| compound | space group | system | functional | remark | result |
|---|---|---|---|---|---|
| Cd2ZnSe3 | I212121 | - | PET-OMat-S (machine-learned potential) | - | ZnSe–CdSe mixing energy (P6222 endmembers as reference) 10.65 meV per atom |
| BiAg2NaCl6 | R3 | - | PBEsol | - | CBM effective mass 0.98 m0 |
| Ru2MoTi3 | P4/mmm | - | PET-OMat-S (machine-learned potential) | - | atomic volume 15.0 Å³/atom |
| Zn2Ni3Y | P6/mmm | on the lattice of YNi3Cu2 | PBEsol | - | computed band gap Eg 0.00 eV |
| ordered Be2Ge0.5Sn0.5 | R-3m | - | PBEsol | without LO-TO splitting | highest Γ-point phonon frequency 490 cm^-1 |
| RaMgSbH | P3m1 | - | r²SCAN | - | lowest zone-centre optic mode frequency (negative when imaginary) 79.05 cm^-1 |
| ScZr3Ga2 | P-4m2 | - | MACE-MPA-0 (machine-learned potential) | - | polycrystalline shear modulus in the Voigt-Reuss-Hill approximation 27.84 GPa; E_Hill 74.74 GPa; stiffness matrix element C11 99.01 GPa; stiffness matrix element C12 86.75 GPa; stiffness matrix element C13 49.80 GPa; stiffness matrix element C33 141.7 GPa |
| Ra3BaO4 | Cmmm | - | optPBE-vdW | - | atomic volume 23.4 Å³/atom |